Calculated properties

Ga4PN3 (space group P-43m) by DFT (PBE) => energy of mixing from GaN and GaP in the F-43m structure 199.0 meV/atom